Simulation summary

* β-Si3N4 (P63/m), Nb on Si's site: r2SCAN (remark: this charge state isn't settled) nearest-neighbour Nb–N distance, charge state +1 1.91 angstrom, off-center distance of the Nb dopant, charge state +1 0.13 angstrom, nearest-neighbour Nb–N distance, charge state 0 1.94 angstrom, off-center distance of the Nb dopant, charge state 0 0.25 angstrom, nearest-neighbour Nb–N distance, charge state -1 1.98 angstrom, off-center distance of the Nb dopant, charge state -1 0.36 angstrom
* wurtzite AlN (P6₃mc, no. 186), Nb-for-Al substitution (Nb_Al): HSE06 nearest-neighbour Nb–N distance, charge state +2 1.92 angstrom, off-center distance of the Nb dopant, charge state +2 0.05 angstrom, nearest-neighbour Nb–N distance, charge state +1 1.95 angstrom, off-center distance of the Nb dopant, charge state +1 0.16 angstrom, nearest-neighbour Nb–N distance, charge state 0 2.05 angstrom, off-center distance of the Nb dopant, charge state 0 0.27 angstrom